Simulation summary

[RPBE] orthorhombic In3PtK(101) slab (Pnma) (remark: relaxed again to a volume 12% larger than its try's): OH adsorption energy (RPBE) = -0.77 eV, CO adsorption energy (RPBE) = -0.81 eV, difference in adsorption energies ΔΔE_ads(OH − CO) at the RPBE level = 0.05 eV
[r2SCAN meta-GGA] BiGeTe3 (P-31m), (0001) surface: surface energy = 0.04 J m⁻²